Calculated properties

compound  symmetry  functional  calculated band gap Eg [eV]
LaTiBO₅  P3₁  DD-r2SCANH with spin-orbit coupling  5.97